Calculated properties

Ca2Mg3ZnP4 (space group Pm, no. 6)
functional: r²SCANh
calculated direct band gap: 2.08 eV
density: 2.72 g/cc
energy relative to competing phases: 5 meV/atom

CaSc2ThO6 (space group Pmc21, no. 26)
functional: r2SCAN
volume: 12.9 Å³/atom

CsSeF7 (space group R3, no. 146)
functional: r2SCAN
formation energy from the elements: -1.96 eV per atom

RaOs2O6 (space group Cmcm)
functional: r2SCAN
density: 9.23 g/cc
cohesive energy per atom: 5.49 eV per atom

MnNi6AlH (space group P4mm, no. 99)
functional: r2SCAN
formation energy from the elements: -0.28 eV per atom

LiGaB2O5 (space group Pna21, no. 33)
functional: r2SCAN
optical dielectric constant calculated with r2SCAN: 2.59

Co6PtGe (space group Pmm2, no. 25)
functional: PBE
formation energy from the elements: -0.06 eV per atom

Li2FeO3 (space group Fdd2, no. 43)
functional: r²SCAN+U
density: 3.82 g/cc
energy relative to competing phases: 2 meV/atom